PBE+D3(BJ) gives Ga3PAs2 (space group Cm, No. 8) (-1.2% [001] uniaxial strain) a harmonic mean of the directional hole effective masses of 0.145 mₑ, an E(ε) − E(0) of 0.983 meV atom⁻¹ and a σ_uniaxial (tensile > 0) of -1.145 GPa. LDA predicts that La2ScAlO6 (space group P4/mmm, No. 123) has a harmonic mean of the directional hole effective masses of 0.732 mₑ, a Hill-averaged shear modulus GH of 111.9 GPa, an E_VRH of 283.1 GPa, an elastic stiffness coefficient c11 of 387.2 GPa and an elastic stiffness coefficient c12 of 103.8 GPa. mBJ predicts that LiBiO3 (space group R-3c, No. 167) (remark: doubtful) has a harmonic mean of the directional hole effective masses of 3.078 mₑ. r²SCAN gives alpha-cristobalite-like CO2 ((001) biaxial strain, ε = -2.4%) a harmonic mean of the directional hole effective masses of 1.400 mₑ, an E(ε) − E(0) of 11.39 meV atom⁻¹ and a mean in-plane normal stress in the tension-positive convention of -9.293 GPa. PBEsol gives Al2Ga2P3As (space group Pm, No. 6) (at 2 GPa) a harmonic mean of the directional hole effective masses of 0.308 mₑ. r²SCAN predicts that La3Ti2N3O4 (space group I-4m2, No. 119) has a harmonic mean of the directional hole effective masses of 0.628 mₑ. PBEsol predicts that RbPbI2Br (space group Pmmm, No. 47) (at 4 GPa) has a harmonic mean of the directional hole effective masses of 0.249 mₑ. PBE predicts that Pb3SSeTe (space group I4mm, No. 107) has a harmonic mean of the directional hole effective masses of 0.224 mₑ. PBEsol gives Sc3In2Al3N8 (space group Cm, No. 8) (Cm atomic arrangement with 67% mixed pairs) a harmonic mean of the directional hole effective masses of 0.624 mₑ and a total energy minus that of the C2/m configuration in which 33% of pairs are unlike of 46.03 meV atom⁻¹. r²SCAN gives HfZr3O8 (space group Pmmm, No. 47) (at 9 GPa) (remark: doubtful) a harmonic mean of the directional hole effective masses of 0.705 mₑ. r²SCAN gives Mg7S6Se (space group Imm2) a harmonic mean of the directional hole effective masses of 0.862 mₑ. Experimentally, C (diamond, Fd-3m) has a hole mass of 1.1 m_e (single crystal, effective mass from Hall data, natural p-type, Hall measurements). RPBE gives lonsdaleite (C) (space group P63/mmc, No. 194) ((0001) biaxial strain, ε = +0.8%) a harmonic mean of the directional hole effective masses of 0.456 mₑ, an E(ε) − E(0) of 2.795 meV atom⁻¹ and a mean in-plane normal stress in the tension-positive convention of 9.569 GPa.